Simulation summary

amorphous oxide of In and Ga in the atomic ratio 1:5, Ga atom (neighbours O at 1.88, 1.90, 1.94, 1.95 and 1.96 Å; nearest metal Ga at 2.91 Å; 2.62 Å from the defect) at interstitial H (charge +1; as a hydroxyl; nearest metals Ga at 2.3 Å, Ga at 2.5 Å, Ga at 2.6 Å, Ga at 2.7 Å and Ga at 2.9 Å) / r2SCAN ΔSCF (remark: not checked against measurements; a learned potential made the glass; without the cell's charged background, about 0.2 eV higher per unit of positive charge) / Ga 2p XPS binding energy shift vs. the mean over Ga atoms in the defect-free film 0.19 eV
the reaction Ni(CH2CHCH2)(Cp)* → Ni(cyclo[CCHCHCHCH])(CH2CHCH2)* + H* on Ni/Si-terminated NiSi(111) precovered with 2.6 H per nm², 1.16 nm² cell / harmonic transition-state theory on rev-vdW-DF2 (remark: this method missed its lab check on clean surfaces' barriers; the layer rearranges into a higher form than its reference, and a lower one may exist; may be too fast, as any rise to the separated fragments isn't counted) / log10(k_1/s⁻¹), forward step, T = 200 °C 5.0 / log10(k_1/s⁻¹), forward step, T = 300 °C 6.5 / log10(k_1/s⁻¹), forward step, T = 400 °C 7.6
a bilayer of GaSe-type Ga2SSe (Se-Ga-Ga-S from the bottom) on ZrS2 in AbC CaaC stacking, sites lettered from the bottom, anions in capitals, strained to a common lattice / rev-vdW-DF2 (remark: not checked against measurements) / potential step ΔV (upper minus lower vacuum) -75.2 mV
amorphous indium gallium zinc oxide with an atomic ratio of In:Ga:Zn = 1:4:1, Ga atom (with a share of the trapped electrons; neighbours O at 1.85, 1.91 and 1.92 Å; nearest metal Ga at 2.37 Å; 1.66 Å from the defect) at an O vacancy holding one H (charge -1; as H on metal; the missing O was bonded to 3 Ga; nearest metals Ga at 1.7 Å, Ga at 1.7 Å, Ga at 1.7 Å, Ga at 3.5 Å and Ga at 3.7 Å) / r2SCAN meta-GGA (remark: not checked against measurements; a learned potential made the glass; metals trap two of the electrons, and in HSE06 such forms are almost never as stable as charge +1; without the cell's charged background, about 0.2 eV higher per unit of positive charge; with the core hole its sign may differ) / Ga 1s binding energy shift in the initial-state approximation, relative to the Ga mean in the pristine film -0.18 eV / defect-induced initial-state shift in the Ga 1s binding energy of the same atom -0.02 eV
Al(CH3)2 adsorbed on the I-precovered (5.2 nm⁻²), Al/Sc-terminated Al3Sc(111) surface, surface cell area 1.16 nm² / rev-vdW-DF2 (remark: the layer rearranges into a higher form than its reference, and a lower one may exist) / sum of net atomic Bader charges over the adsorbate 0.18 e / work function change upon adsorption, ΔΦ -0.09 eV / highest harmonic vibrational frequency of the adsorbate 3028 1/cm
a-In2O3, In atom (bonded to 5 O; to 6 O without the defect; 2.17 Å from the defect) at an O vacancy holding one H (charge +1; as H on metal; the missing O was bonded to 3 In; nearest metals In at 2.1 Å, In at 2.2 Å, In at 2.3 Å, In at 3.1 Å and In at 3.2 Å) / HSE06 on r2SCAN geometries (remark: such values missed their lab check, which had only other elements; a learned potential made the glass) / ¹¹⁵In quadrupolar coupling constant C_Q -250 MHz
interstitial H in amorphous In-Mg-O with an In/Mg atomic ratio of 5/1, averaged over sites / DD-PBE0 (remark: a learned potential made the glass; not checked against measurements; some of its traps are shallow in r2SCAN, and may ionise in a larger cell) / (+/−) level's depth below the conduction band minimum -0.73 eV / (+1/-1) charge transition level below the conduction band minimum, after any downhill hop in each charge state -0.73 eV
α-quartz SiO2, defect pair of C substituting for O and interstitial Li, charge 0, spin 1/2, about C1 symmetry, nucleus: Si with 3 O at 1.61 to 1.63 Å and 1 C at 1.83 Å, 1.83 Å from the atom with the most spin / HSE06 hybrid DFT (remark: the isotropic part lacks core polarization) / smallest-magnitude principal value of the ²⁹Si hyperfine tensor 40.4 MHz / intermediate-magnitude principal value of the ²⁹Si hyperfine tensor 44.3 MHz / largest-magnitude principal component of A(²⁹Si) 45.6 MHz